Calculated properties

PBEsol ΔSCF on r2SCAN geometries run on wurtzite GaN (space group P63mc, No. 186), (B_Ga–Ca_Ga) defect complex, charge -1, atom: N with 1 B at 1.46 Å, 2 Ga at 1.94 Å and 1 Ca at 2.28 Å, 1.5 Å from the defect (remark: such values missed their lab check) finished: change in nitrogen 1s binding energy from its perfect-crystal value = -0.70 eV
RPBE ΔSCF on r2SCAN+rVV10 geometries run on (111) face of TiN with a full O adlayer, one-third H-capped, occupying the positions of the missing next N layer, N atom (in C11H24HfN3, which has no bond to the surface; bonded to H, 2 C and Hf; donating 2 H bonds to O) of reacted HfCp(NMe2)3 (turned into C11H24HfN3 (with H from the slab, with no bond to the surface)), adsorbed at a surface density of 0.62 × 10¹⁴ per cm² (remark: not checked against measurements; an idealized termination; other products may be lower; the hole is probably overscreened in this small cell; a charge-transfer final state, so the main line may lie higher) finished: core-level N 1s binding-energy shift (relative to N bonded to 2 C and Hf in gaseous HfCp(NMe2)3, a mean over 3 such atoms, after adding the adsorbate-free surface's work function) = 2.02 eV
PBEsol ΔSCF on HSE06 geometries run on HfO2 on (0001) GaN, N atom (bonded to 3 Ga at 1.90 to 1.92 Å and 1 Hf at 2.61 Å; 0.0 Å from the defect's centre; 0.9 Å into the GaN from the interface at the N face (000-1) of GaN) at an N dangling bond (backed by three Ga) (charge -1; 0.9 Å into the GaN from the interface at the N face (000-1) of GaN) in a stack (remark: atoms' shifts narrowly missed their lab check; one small model of the interface) finished: N 1s BE shift (reference: mean line position inside defect-free GaN) = -1.00 eV, initial-state N 1s CLS vs. the mean line of the defect-free GaN interior = -0.90 eV, N 1s core-level shift due to final-state screening, measured from the interior average of the GaN with the defect absent = -0.10 eV
PBEsol ΔSCF on HSE06 geometries run on Si3N4/GaN stack with interfaces on the polar GaN faces, N atom (bonded to 1 N at 1.64 Å, 2 Si at 1.78 to 1.82 Å and 1 Ga at 2.06 Å; 2.7 Å from the defect's centre; 1.3 Å into the amorphous Si3N4 from the interface at the Ga face (0001) of GaN) at an N dangling bond (backed by two Si and one Ga) (charge +1; 1.3 Å into the amorphous Si3N4 from the interface at the Ga face (0001) of GaN) in a stack (remark: atoms' shifts narrowly missed their lab check; one small model of the interface; includes a wider rearrangement of the stack) finished: N 1s BE shift vs. the same atom without the defect = 2.33 eV, initial-state part of the defect-induced N 1s BE shift (same atom, with vs. without the defect) = 2.65 eV, final-state relaxation contribution to the N 1s BE shift vs. the same atom with no defect = -0.32 eV
HSE06 ΔSCF run on SiO2/GaN stack with interfaces on the polar GaN faces, N atom (bonded to 1 Si at 1.77 Å and 3 Ga at 1.93 to 2.00 Å; bonded to the added Si; 1.6 Å into the GaN from the interface at the Ga face (0001) of GaN) at a Ga dangling bond (backed by three N) with Si in place of the Ga (charge +1; spin moment 1 μB; 0.9 Å into the GaN from the interface at the Ga face (0001) of GaN) in a stack (remark: atoms' shifts narrowly missed their lab check; one small model of the interface; the mean of any spin-split line) finished: N 1s BE shift (reference: mean line position inside defect-free GaN) = 0.62 eV
r2SCAN ΔSCF run on baddeleyite-type HfO2, (Ca_Hf–N_O) defect complex, charge +3, on the O site with 3 Hf at 2.04 to 2.14 Å, atom: N with 3 O at 1.40 to 1.46 Å and 3 Hf at 2.61 to 2.69 Å, part of the defect (remark: such values missed their lab check) finished: N 1s core-level binding energy shift relative to substitutional N on the O site in charge state -1 = 9.28 eV, initial-state component of the N 1s XPS chemical shift, referenced to nitrogen substituting for oxygen in the -1 charge state = 8.43 eV, final-state relaxation contribution to the N 1s BE shift (reference: N on the O sublattice at charge -1) = 0.85 eV
PBEsol ΔSCF on r2SCAN+rVV10 geometries run on clean p(2×2)-reconstructed Si0.5Ge0.5(100) surface with asymmetric dimers, N atom (in N2, which has no bond to the surface; bonded to N; one of 2 alike) of reacted N2O (split into N2 (with no bond to the surface) and O (on Si)), adsorbed at a surface density of 0.82 × 10¹⁴ per cm² (remark: not checked against measurements; one random arrangement of the alloy; other products may be lower; less sure, as electrons probably drifted into a level that the hole pulls down; a charge-transfer final state, so the main line may lie higher) finished: N 1s core-level shift with respect to N bound to another N in gaseous N2O = -2.75 eV
r2SCAN ΔSCF on HSE06 geometries run on SiO2 on Si3N4, N atom (bonded to 2 Si at 1.62 to 1.65 Å with an angle of 135°; 3.4 Å from the defect's centre; 2.6 Å into the amorphous Si3N4 from the interface) at a Si dangling bond (backed by two N and one O) with As in place of the Si (charge -1; spin moment 1 μB; 0.1 Å into the amorphous Si3N4 from the interface) in a stack (remark: atoms' shifts narrowly missed their lab check; one small model of the interface; the mean of any spin-split line) finished: N 1s BE shift vs. the same atom without the defect = -2.47 eV
RPBE ΔSCF on r2SCAN+rVV10 geometries run on bare NiSi(010), in the setting Pnma, whose b is the shortest axis, N atom (bonded to H, C and Si) of intact adsorbed SiH2(NHtBu)2, coverage 0.44 per nm² (remark: not checked against measurements; the thin slab distorts; the surface is metastable, as it has a lower form) finished: core-level N 1s binding-energy shift (relative to N bonded to H, C and Si in gaseous SiH2(NHtBu)2, after adding the adsorbate-free surface's work function) = -0.34 eV
r2SCAN ΔSCF run on rhombohedral AlLaO3 (space group R-3c, No. 167), (N_O–H_i) defect complex, charge 0, atom: N with 1 H at 1.01 Å, 2 Al at 1.96 Å and 4 La at 2.49 to 3.00 Å, part of the defect (remark: such values missed their lab check) finished: N 1s core-level binding energy shift relative to substitutional N on the O site in charge state -1 = 1.86 eV, initial-state component of the N 1s XPS chemical shift, referenced to nitrogen substituting for oxygen in the -1 charge state = 1.27 eV, final-state relaxation contribution to the N 1s BE shift (reference: N on the O sublattice at charge -1) = 0.59 eV
PBEsol ΔSCF on r2SCAN+rVV10 geometries run on Ir(111)-(2×2)-O (θ = 1/4, fcc sites), N atom (bonded to 2 C and Si; one of 2 alike) of intact adsorbed SiH2(NMe2)2, adsorbed at a surface density of 0.98 × 10¹⁴ per cm² (remark: not checked against measurements; at best metastable, as a reacted form is lower) finished: core-level N 1s binding-energy shift (relative to N bonded to 2 C and Si in gaseous SiH2(NMe2)2, after adding the adsorbate-free surface's work function) = 0.17 eV
r2SCAN ΔSCF on r2SCAN+rVV10 geometries run on (101) surface of α-cristobalite SiO2 with a single-silanol density of 4.9 nm⁻², N atom (in C8H20HfN2; bonded to 2 C and Hf; one of 2 alike) of the adsorbed product of the step O-Hf(NEt2)3* + H → O-Hf(NEt2)2* + HNEt2 (earlier: Hf(NEt2)4 binds at O-H and loses NEt2 as HNEt2), adsorbed at a surface density of 0.61 × 10¹⁴ per cm² (remark: not checked against measurements; the product may have lower forms) finished: nitrogen 1s core-electron binding-energy shift relative to N bonded to 2 C and Hf in gaseous Hf(NEt2)4 = 0.01 eV, initial-state part of the N 1s shift (relative to N bonded to 2 C and Hf in gaseous Hf(NEt2)4) = 0.51 eV, final-state (screening) part of the N 1s shift (relative to N bonded to 2 C and Hf in gaseous Hf(NEt2)4) = -0.50 eV
r2SCAN ΔSCF on HSE06 geometries run on coherently strained Al0.25Ga0.75N on GaN(0001), N atom (bonded to 1 Al at 1.90 Å and 3 Ga at 1.95 to 2.00 Å; 3.1 Å from the defect's centre; 6.1 Å into the Al0.25Ga0.75N from the interface at the Ga face (0001) of GaN) at an N vacancy (charge 0; spin moment 1 μB; 6.1 Å into the Al0.25Ga0.75N from the interface at the Ga face (0001) of GaN) in a stack (remark: atoms' shifts narrowly missed their lab check; one small model of the interface; the alloy is an ordered stand-in; the mean of any spin-split line; includes this model's interface dipole) finished: N 1s BE shift (reference: mean line position inside defect-free GaN) = -0.11 eV